Computed values

hexagonal ScRuAl(11-22) slab (P-6m2) / r2SCAN / surface formation energy 1.45 J/m²
tetragonal Fe5Al6 (I4/mmm) / r²SCAN, from the Fermi surface / mean plasma frequency 3.05 eV
orthorhombic Cd2BeO3 (Cmc21) / r2SCAN / mass density 6.47 g/cm^3 / E_hull (compound itself excluded from the hull) 82 meV/atom / cohesive energy E_c 4.16 eV/atom
monoclinic Zr6P2O(100) slab (C2/m) / r2SCAN / surface formation energy 1.77 J/m²
monoclinic dithiobiurea (C2/c) / r²SCAN+rVV10 / E_form -0.13 eV/atom
monoclinic AgHg2InS4 (Cm), substitutional strontium on the indium site (Sr(In)) / r²SCAN+rVV10, against HSE06's band edges / donor depth below E_c 0.49 eV / acceptor CTL w.r.t. VBM 0.20 eV / depth of the defect's deepest level from the nearer band edge 0.20 eV
SrAu2SnS4 (I222) / an optimally tuned hybrid with spin-orbit coupling / calculated energy gap 2.12 eV
monoclinic Zr5Se8 (Cm) / r2SCAN / bulk modulus B 37 GPa
Ca5MnO6 (C2/m) / r²SCANh / largest site-resolved magnetic moment 4.35 Bohr magnetons / magnetization 0.00 T / E(lowest non-FM order) − E(FM) -3 meV per magnetic atom
Sc2SbTe (P63/mmc) / r2SCAN / E_form -1.27 eV/atom
monoclinic Cu8Ge3 (C2/m), interstitial nitrogen (N(i)) / r2SCAN / binding energy of an extra nitrogen atom to the host lattice -1.91 eV / volume change on inserting one N atom 10.6 Å3 / change in total magnetization of the cell upon insertion of one N atom 0.00 Bohr magnetons
orthorhombic HfTi2N4 (Pnma) / r2SCAN / calculated energy gap 0.23 eV
Cu3AsS4 (Pmn21) / r²SCAN+rVV10 / bulk modulus B 86 GPa
hexagonal PrPd3Zn2 (P6/mmm) / r2SCAN / mass density 9.20 g/cm^3 / E_hull (compound itself excluded from the hull) 4 meV/atom / DOS at E_F 0.43 per eV per atom
melilite-type distrontium zinc disilicate / r2SCAN / electronic contribution to the dielectric constant from r2SCAN 2.83
HfNb2C2 (Immm), (103) surface / RPBE / RPBE adsorption energy of O -2.466 eV
cubic Mn2Co21B6(111) slab (Fm-3m) / r2SCAN / surface formation energy 2.36 J/m²
Mo3Al4Ge2 (C2), neutral Mo vacancy, Mo-rich / r2SCAN / formation energy E_f 2.28 eV
V3CrC (C2/m) / OFR2 / atomic volume 11.4 Å³ per atom
tetragonal CeNiB4 (I4/mmm) / r2SCAN / bulk modulus B 198 GPa
TiNb4C4 (I4/m), (310) surface / PBEsol / surface formation energy 2.19 J/m²
hexagonal Sc6ReSb2(11-21) slab (P-62m) / r²SCAN+rVV10 / surface formation energy 1.52 J/m²
V8O15 (P-1), element: V / PBEsol+U+V (U and V by linear response) / maximum local magnetic moment (PBEsol+U+V) 1.47 Bohr magnetons
Sr3IrZn3 (C2/m) / r²SCAN+rVV10 / degree of elongation of the equilibrium particle shape 1.13 / equilibrium crystal shape (ECS) flatness 1.35 / fraction of the Wulff shape covered by the predominant {hkl} family 34 % / average surface energy of the equilibrium crystal shape 0.68 J/m² / 5 nm particle formation energy -0.110 eV/atom / equilibrium morphology sphericity 0.89